Simulation summary

LiAg$_{2}$Si [Fm-3m] by PET-OMAD-S (machine-learned potential) → longitudinal sound velocity v$_{l}$ (polycrystalline) 4.298 km/s, polycrystalline transverse sound velocity 2.130 km/s, θ$_{D}$ from the mean sound velocity 290.8 K
zincblende cadmium sulfide [F-43m], (111) in-plane biaxial strain of +1% by DFT-PBEsol → longitudinal sound velocity v$_{l}$ (polycrystalline) 4.143 km/s, polycrystalline transverse sound velocity 1.937 km/s, θ$_{D}$ from the mean sound velocity 221.7 K; vs lab value: unstrained CdS (P63mc): longitudinal speed of sound 4.5 km/s (single crystal, 300 K, piezoelectrically active mode), Debye temperature 215 K (from elastic constants, low-temperature limit, T = 0); unstrained CdS (hexagonal, point group 6mm, P63mc): transverse speed of sound 1800 m/s (single crystal, shear mode)